DFT results

nitrogen substituting for oxygen in amorphous indium zinc oxide with In:Zn = 2:1, at an O site originally bonded to In at 2.11 Å, In at 2.14 Å, In at 2.16 Å, Zn at 2.39 Å, Fermi level at the conduction band minimum, against ½N2 and ½O2 / r2SCAN (remark: a learned potential made the glass; not checked against measurements, and a related check on crystals missed; a single hole may be bound too weakly; one site in one model) / defect formation energy, q = 0: 4.80 eV
interstitial O in amorphous Ga2O3, at a site where it rests at charge 0 as a peroxide ion, with O bonded to Ga at 1.88 Å, Ga at 2.08 Å, and O bonded to Ga at 1.88 Å, Ga at 2.01 Å, Fermi level at the conduction band minimum, against ½O2 / DD-PBE0 (remark: a learned potential made the glass; not checked against measurements, and a related check on crystals missed; one site in one model) / defect formation energy, q = 0: 1.15 eV / defect formation energy, q = -2: -3.77 eV